Simulation summary

Co4P6N12O [I-43m] was studied in DFT-r2SCAN (remark: not the ground state; doubtful), where its hole eff. mass (directional harmonic avg.) equals 5.361 m₀. C3H5NS2 [P-1] was studied in r2SCAN+D3(BJ), where its ΔHf equals -0.13 eV atom⁻¹. C12H10Cl2CdN2O4 [P-1] was studied in r2SCAN+D3(BJ), where its computed direct gap Eg,dir equals 2.872 eV. Within DFT-PBEsol, Mg2Al2CdS6 [C2/m] is found to have a hole eff. mass (directional harmonic avg.) of 0.640 m₀.